First-principles data

compound & symmetry & system & method & remark & result \\
\hline
orthorhombic disilicon dinitride oxide & #36 & O-N pair (ON–NO), charge -2 & r²SCAN & - & Bader atomic charge at a single N site (distance to defect centre: 3.4 Å) -2.31 e; Bader atomic charge at a single Si site (distance to defect centre: 3.4 Å) 3.12 e; Bader atomic charge at a single N site (distance to defect centre: 4.3 Å) -2.27 e \\
amorphous indium gallium zinc oxide with an atomic ratio of In:Ga:Zn = 5:1:6 & - & In atom (bonded to 5 O and 1 H; to 6 O without the defect; 2.00 Å from the defect) at interstitial H (charge -1; as H on metal; nearest metals In at 1.9 Å, In at 2.0 Å, In at 2.2 Å, Zn at 2.9 Å and In at 3.5 Å) & LAK on r2SCAN geometries & such values missed their lab check, which had only other elements; a learned potential made the glass; usually not the lowest form at this charge; includes a lasting rearrangement of the glass; the sign means little, as η is near 1 & ¹¹⁵In quadrupole coupling C_Q (eQV_zz/h) 202 MHz \\
AlCl₄* → AlCl₃* + Cl* on Al/Co-terminated CoAl(110) & - & - & harmonic transition-state theory on RPBE//rev-vdW-DF2 & the barrier may be too low, as DFT didn't follow the whole path & log10 of the reverse rate coefficient in s⁻¹ per surface site at 300 °C, for unit coverages of the reacting species 7.6 \\
Ca/Hf co-substituted wurtzite GaN with cation-site fractions of 8.33% Ca and 8.33% Hf & - & stress-free, one quasi-random Ga40Ca4Hf4N48 cell & r²SCAN & not checked against measurements & piezoelectrically stiffened longitudinal sound velocity along the c axis 7.05 km s⁻¹ \\
gas-phase dissociative electron attachment e⁻ + GaMe2I → GaMe2⁻ + I & - & - & B2GP-PLYP-D3(BJ)//ωB97X-D3(BJ) & not checked against measurements & thermodynamic energy threshold E_thr at 0 K 2.54 eV \\
a shorted capacitor of polar (Pca21) ZrO2 (001) between Cu(111) electrodes & - & 8 cation planes thick, fcc Cu strained to fit the film, abrupt single-domain model, polarization counted from cubic fluorite & LDA on r2SCAN+rVV10 geometries & not checked against measurements & E_⊥ in the film (normal to the film plane, negative if opposing P) 1.5 MV/cm \\
low-density a-InGaZnO₄ model with ρ = 5.24 g·cm⁻³ & - & O atom (bonded to 2 In and 1 Zn; 3.77 Å from the defect) at interstitial H (charge -1; as H on metal; nearest metals In at 1.8 Å, In at 2.8 Å, Ga at 3.0 Å, Zn at 3.2 Å and In at 3.3 Å) & HSE06 on r2SCAN geometries & such values missed their lab check; a learned potential made the glass; usually not the lowest form at this charge; includes a lasting rearrangement of the glass & nuclear quadrupole coupling constant C_Q of ¹⁷O -4.63 MHz \\
interstitial O at the 180° domain wall on (010) in polar orthorhombic (Pca21) Hf0.5Zr0.5O2 & - & with the tetragonal pattern reversed and the polar layers in register, which is locally Pbca, cations ordered in planes that alternate along c, charge -2, defect at (0, 0, 0.5) of the non-polar parent's cell, one defect per 53 Å² of wall & PBEsol on r2SCAN+rVV10 geometries & not checked against measurements; the defect partly reverses its neighbours; the defect changes its form as the wall passes; uncorrected for its images' field, which can attract the wall & defect energy offset between the two domains, magnitude 0.000 eV \\
dissociation of adsorbed SiCl₃CH₂CHCH₂ into adsorbed SiCl₂CH₂CHCH₂ and an adsorbed Cl atom on Si-terminated MnP-type RhSi(011) (axes b < a < c) & - & - & RPBE//rev-vdW-DF2 & not checked against measurements & reaction energy E_rxn, non-interacting separate adsorbates -0.87 eV \\
bare Ru(0001) & - & reaction HfCp(NMe2)3 → C11H22HfN3* + H* (by C-H scission; HfCp(NMe2)3 = (cyclopentadienyl)tris(dimethylamido)hafnium) at a full inhibitor layer of C6H6 (bound by C6H6 → C6H6*; 2.5 per nm²), 1.57 nm² cell & r2SCAN+rVV10 & not checked against measurements; includes a rearrangement of the surface; the inhibitors move aside, over an unknown barrier & reaction energy from the separated reactants to the adsorbed products 0.11 eV \\
MoCl5 adsorbed on bare Rh(111) & - & coverage 1.01 per nm², intact & r2SCAN+rVV10 & the clean slab may have lower forms & slab deformation energy 0.30 eV; molecular deformation energy on adsorption 2.47 eV; interaction energy between the deformed adsorbate and the deformed surface -7.85 eV; nonlocal correlation contribution to the adsorption energy (dispersion) -0.97 eV; adsorption ΔZPE 0.01 eV; ω_max of the adsorbate (harmonic) 357 cm^-1 \\
cristobalite-like GeSe2 & I-42d & Ta on Ge's site & DD-RSH-CAM & this method missed its lab check on levels & zero-phonon line for electron capture in charge state +1 1.62 eV; relaxation energy for electron capture in charge state +1 0.18 eV; avg. phonon energy (e⁻ capture at q = +1) 29 meV; HR factor S, lower limit (e⁻ capture, charge state +1) 6.2; classical nonradiative multiphonon (NMP) barrier for electron capture in charge state +1 2.93 eV; photoluminescence peak energy for radiative recombination of a conduction-band electron with the defect in charge state +1 1.44 eV \\